First-principles data

We ran PET-MAD-S 1.6 (machine-learned potential) on hexagonal La₂O₃ and found that its mean lattice thermal conductivity at 300 K is 3.343 W/(m K), its lattice thermal conductivity across the c axis at 300 K is 3.469 W/(m K), its lattice thermal conductivity along the c axis at 300 K is 3.092 W/(m K) and its mean lattice thermal conductivity at 300 K with a single isotope of each element is 3.344 W/(m K).
When LiSrSb (space group P4/nmm, no. 129) is calculated with DFT-r2SCAN, the mean lattice thermal conductivity at 300 K is 6.095 W/(m K), the lattice thermal conductivity across the c axis at 300 K is 6.847 W/(m K), the lattice thermal conductivity along the c axis at 300 K is 4.591 W/(m K) and the mean lattice thermal conductivity at 300 K with a single isotope of each element is 6.283 W/(m K).
When Al₃P₂As (space group Imm2, no. 44) ((001) plane strained biaxially by +1.6%) is calculated with PET-OMAD-S (machine-learned potential), the mean lattice thermal conductivity at 300 K is 37.53 W/(m K) and the mean lattice thermal conductivity at 300 K with a single isotope of each element is 37.53 W/(m K).
When MgInAlO₄ (space group R3m, no. 160) (+1% [0001] uniaxial strain) is calculated with PET-MAD-S 1.6+D3(BJ) (machine-learned potential), the mean lattice thermal conductivity at 300 K is 24.62 W/(m K), the lattice thermal conductivity across the c axis at 300 K is 30.45 W/(m K), the lattice thermal conductivity along the c axis at 300 K is 12.96 W/(m K) and the mean lattice thermal conductivity at 300 K with a single isotope of each element is 24.82 W/(m K).
When BTaO₄ (space group I4₁/amd, no. 141) is calculated with PET-MAD-S 1.6 (machine-learned potential), the mean lattice thermal conductivity at 300 K is 41.17 W/(m K), the lattice thermal conductivity across the c axis at 300 K is 37.62 W/(m K), the lattice thermal conductivity along the c axis at 300 K is 48.29 W/(m K) and the mean lattice thermal conductivity at 300 K with a single isotope of each element is 41.33 W/(m K).
When ordered Mg₀.₇₅Zn₀.₂₅O (space group Cmmm, no. 65) is calculated with PET-MAD-S 1.6 (machine-learned potential), the mean lattice thermal conductivity at 300 K is 17.48 W/(m K) and the mean lattice thermal conductivity at 300 K with a single isotope of each element is 18.21 W/(m K).
When InAl3P4 (space group P-4m2) (at 1 GPa) is calculated with PET-OMat-S+D3(BJ) (machine-learned potential), the mean lattice thermal conductivity at 300 K is 27.38 W/(m K), the lattice thermal conductivity across the c axis at 300 K is 33.01 W/(m K), the lattice thermal conductivity along the c axis at 300 K is 16.13 W/(m K) and the mean lattice thermal conductivity at 300 K with a single isotope of each element is 27.43 W/(m K).
We ran DFT-r2SCAN on ZnGa₂GeN₄ (space group I4̄2m, no. 121) and found that its mean lattice thermal conductivity at 300 K is 83.60 W/(m K), its lattice thermal conductivity across the c axis at 300 K is 82.27 W/(m K), its lattice thermal conductivity along the c axis at 300 K is 86.26 W/(m K) and its mean lattice thermal conductivity at 300 K with a single isotope of each element is 93.14 W/(m K).